optPBE-vdW gives a neutral Pt vacancy (next to 4 Ag and 8 Pt) in HfPt6Ag (space group P4/mmm) (32-atom cell, from the pure elements) (remark: doubtful: it includes the strain energy of another functional's geometry) an E_form of 1.22 eV.

hybrid DFT (HSE06) gives a neutral vacant Te site (Va_Te) (6-fold site) in AgScTe2 (space group R3m, #160) (28-atom supercell, referenced to the pure elements) (remark: doubtful: it includes the strain energy of another functional's geometry) an E_form of 2.36 eV.

DFT (r2SCAN) gives a Ge-for-Al substitution (Ge_Al) in AlMn2B2 MAB phase (substituted fraction x = 1/5) a mean density of states in a window of roughly ±0.4 eV centred on E_F of 0.439 states/eV per atom.

DFT (r2SCAN) predicts that a neutral O interstitial defect (O_i) in Sc3SiC (space group Pm-3m, #221) (40-atom supercell) (remark: doubtful: the cells may differ in a second way, such as a distortion that only some of them made, so their differences needn't come from the stated change) has a mean density of states in a window of roughly ±0.4 eV centred on E_F of 0.480 states/eV per atom.

HSEsol gives a (100)-oriented surface of RuTiZr2N4 (space group P21/m, #11) (10.2 Å thick) (remark: doubtful: it includes the strain energy of another functional's geometry) an E_surf of 2.69 J m⁻².

DFT-PBEsol gives a (100)-oriented surface of Al2AgTi (space group I-4m2, #119) (3.9 Å thick) a WF of 3.98 eV.

DFT (r2SCAN) predicts that a neutral vacant C site (Va_C) in Si4C (space group C2, #5) (40-atom supercell) has an average outward movement of the atoms coordinating the defect site of -0.075 Å and a maximum atomic displacement in the host lattice of 0.390 Å.

DFT (r2SCAN) gives a neutral F interstitial in Li2BiSbTe4 (space group P2/m) (32-atom cell, from the pure elements) an E_form of -2.40 eV.

BEEF-vdW predicts that a (110)-oriented surface of Zn2Rh3Mo (space group P4/mmm, #123) (8.0 Å thick) (remark: doubtful: it includes the strain energy of another functional's geometry) has an E_surf of 1.88 J m⁻².

DFT (r2SCAN) gives a neutral As vacancy (site 2 of 3) in AlB3PAs3 (space group Pm) (32-atom cell) an average outward movement of the atoms coordinating the defect site of -0.576 Å and a maximum atomic displacement in the host lattice of 2.374 Å.

DFT (r2SCAN) gives AgPd8Fe2 (space group C2/m, #12) a V/N of 14.8 Å3/atom.

hybrid DFT (HSE06) gives the (010) surface of PdCo3SiGe3 (space group Cm) (5.4 Å film) (remark: doubtful: it includes the strain energy of another functional's geometry) an E_surf of 1.52 J m⁻².

r²SCAN+D3(BJ) gives As substituting for Se (site 3 of 3) in a sheet of In4Se3S (1 in 12) (remark: doubtful) an ionization energy of 6.08 eV.

DFT (r2SCAN) gives neutral Zn on the vanadium site (Zn_V) in Zn6CuV (space group P4/mmm, #123) (32-atom supercell, referenced to the pure elements) (remark: doubtful) an E_form of 0.17 eV.

B3PW91 gives a neutral Se vacancy (next to 6 Pb) in Pb3Sn2S3Se2 (space group Cm) (30-atom cell) a calculated widest DOS gap near the Fermi level E_F of 0.960 eV and a calculated ε(lowest unoccupied) − ε(highest occupied) of 0.960 eV.

HISS predicts that an Ir-for-vanadium substitution (Ir_V) in CV2 (space group P-3m1, #164) (substituted fraction x = 1/18) has a mean density of states in a window of roughly ±0.4 eV centred on E_F of 0.329 states/eV per atom.

DFT (r2SCAN) gives a (11-20)-oriented surface of La2AsTe (space group R-3m, #166) (11.0 Å thick) a nearest-neighbor distance averaged over all atoms of 3.044 Å, a z_max − z_min of the slab's atomic positions of 9.131 Å and a minimum atomic pair distance r_min of 2.926 Å.

vdW-DF2 predicts that Ni2B (space group Fm-3m, #225) (remark: doubtful: it includes the strain energy of another functional's geometry) has a ΔH_f of -0.10 eV/atom. In the lab, Ni2B (tetragonal, I4/mcm) shows a formation enthalpy of -63.8 kJ/mol (298 K).

DFT (LDA) predicts that a W-for-Cr substitution (W_Cr) in Cr2V3 (space group I4/mmm, #139) (substituted fraction x = 1/10) has a mean density of states in a window of roughly ±0.4 eV centred on E_F of 1.181 states/eV per atom.

DFT-PBEsol gives a (110)-oriented surface of RhFe4Zr5 (space group P4/mmm, #123) (6.7 Å thick) a WF of 4.14 eV.

DFT (r2SCAN) gives CdZn5Se4TeS (space group P3) a calculated band gap of 1.85 eV.

hybrid DFT (HSE06) gives a (001)-oriented surface of TaSr2N3 (space group C2/c, #15) (6.2 Å thick) a calculated band gap of 2.34 eV.

hybrid DFT (HSE06) gives a neutral Ta interstitial in Ta2Ni5 (space group C2/c) (28-atom cell) a mean density of states in a window of roughly ±0.4 eV centred on E_F of 0.434 states/eV per atom.

hybrid DFT (HSE06) predicts that a neutral Pd-on-Al antisite (12-fold site) in CaPd4Al6 (space group P-6m2) (33-atom cell) has a mean density of states in a window of roughly ±0.4 eV centred on E_F of 0.317 states/eV per atom.

PET-OMat-S+D3(BJ) (machine-learned potential) gives a (11-20)-oriented surface of BiKS2 (space group P-3m1, #164) (8.1 Å thick) an E_surf of 0.53 J m⁻².

hybrid DFT (HSE06) gives Cu substituting for Rh (site 2 of 3) in La2Rh4AgAs3 (space group C222) (1 in 12) a mean density of states in a window of roughly ±0.4 eV centred on E_F of 0.393 states/eV per atom.

LAK gives neutral W on the Te site (W_Te) (site 1 of 4) in Mo3WS4Te4 (space group Cm, #8) (24-atom supercell, referenced to the pure elements) (remark: doubtful: it includes the strain energy of another functional's geometry) an E_form of 4.10 eV.

hybrid DFT (HSE06) predicts that the (110) surface of MnAuAg (space group I4mm) (9.4 Å film) has a WF of 4.33 eV.

MACE-MPA-0 (machine-learned potential) predicts that a Ga-for-Co substitution (Ga_Co) (site 2 of 3) in CuCo5Ti6 (space group Immm, #71) (substituted fraction x = 1/10) has an energy of substitution of 0.29 eV.

OFR2 gives Zn6IrCaBa (space group P3m1, #156) (remark: doubtful: it includes the strain energy of another functional's geometry) a ΔH_f of -0.20 eV/atom.

DFT-PBEsol gives a slab model of the (110) surface of CdO (ca. 11 Å thick, outermost cadmium exchanged for magnesium) an ionization energy of 4.87 eV.

DFT-PBEsol predicts that BiSbV2O8 (space group I-4) has a mean electronic dielectric constant ε_∞ of 8.238 and an orientationally averaged refractive index in the long-wavelength limit of 2.870.